First-principles data

SiO2-Al2O3 glass (molar ratio 80.2:19.8)
functional: DFT (r2SCAN)
remark: a learned potential made the glass
DC dielectric constant: 4.535

Nb2O5-GeO2-Ta2O5 glass (molar ratio 50:43.8:6.2)
functional: DFT (r2SCAN)
remark: a learned potential made the glass
DC dielectric constant: 16.763

amorphous Ta55Si45 oxide
functional: DFT (r2SCAN)
remark: a learned potential made the glass
DC dielectric constant: 9.313

HfO2-doped TiO2 glass (15 mol% HfO2)
functional: DFT (r2SCAN)
remark: a learned potential made the glass
DC dielectric constant: 29.157